Simulation summary

## Ga2Al2N2PAs in Cm, 2 + 2 superlattice
r²SCAN results
mean atomic volume: 15.6 Å³/atom

## V2CGe in P63/mmc
r²SCAN results
mean atomic volume: 11.7 Å³/atom